Computed values

Compound & Symmetry & Functional & Average distance from Ga to its 4 nearest neighbors [Å] & Average distance from Al to its 4 nearest neighbors [Å] \\
\hline
In4AlGaSe3S3 & Cm & PBE+D3(BJ) & 2.557 & 2.457 \\